DFT results

We ran DFT-PBEsol on FeSn5 in I4/mcm and found that its transverse speed of sound in a polycrystal is 1.452 km/s and its elastic Debye temperature is 171.4 K. When Mg₂Nb₂O₇ in C2/m, no. 12 is calculated with DFT-PBEsol, the hole mass (harmonic mean over directions) is 1.527 m_e and the median energy of the optical transitions is 7.767 eV.